Calculated properties

We ran PBE0 on Na4HgSb2 in R-3m and found that its calculated bandgap energy is 1.91 eV. We ran DFT-HSE06 on C40 tungsten disilicide and found that its calculated bandgap energy is 0.48 eV. In the lab, WSi2 (hexagonal, P6222) shows a band gap of 0.4 eV (film, resistivity vs temperature). We ran HSE06@PBE on a freestanding sheet of SnPbSSe and found that its calculated bandgap energy is 1.17 eV. We ran DFT-PBEsol on Ti4Al2CN in P-3m1, No. 164 (-1.2% biaxial strain in the (10-10) plane) and found that its calculated bandgap energy is 0.00 eV. When InAlPAs in R3m, No. 160 (+2% biaxial strain in the (0001) plane) is calculated with HSE06@PBE, the calculated bandgap energy is 1.43 eV. We ran GW (G0W0@PBE) on calcium iron hydride in Fm-3m, No. 225 and found that its calculated bandgap energy is 2.69 eV. When ordered AlP0.5As0.5 in R3m, No. 160 is calculated with HSE06@PBE, the calculated bandgap energy is 2.05 eV. We ran DFT-HSE06 on HgZnSe2 in P63mc and found that its calculated bandgap energy is 0.45 eV. We ran DFT-r2SCAN on dyscrasite (Ag3Sb) in Pmm2, No. 25 (+1.6% uniaxial strain along [100]) and found that its calculated bandgap energy is 0.00 eV. Measurements on unstrained Ag3Sb (phase not stated) find a band gap of 0 eV (metallic, no gap). When ordered Sn0.5Ge2.5N4 in R-3m, No. 166 (-2.4% biaxial strain in the (11-20) plane, other dimensions held) is calculated with HSE06@PBE, the calculated bandgap energy is 2.88 eV. When KNO2 in Imm2 is calculated with PBE0, the calculated bandgap energy is 5.18 eV. We ran DFT (LDA) on In3GaSe3S in P3m1, No. 156 and found that its calculated bandgap energy is 0.30 eV. We ran LAK on TiSiO4 in C2 and found that its calculated bandgap energy is 4.16 eV. When titanium aluminide in P-6m2, No. 187 (-1% biaxial strain in the (0001) plane) is calculated with DFT (LDA), the calculated bandgap energy is 0.00 eV. When unstrained TiAl (phase not stated) is measured, the band gap is 0 eV (metallic, no gap). We ran LDA (VWN) on WCoNi2 in Pmmm, No. 47 (remark: not the ground state) and found that its calculated bandgap energy is 0.00 eV. We ran AM05 on PtNi3Si4 in R3, No. 146 and found that its calculated bandgap energy is 0.00 eV.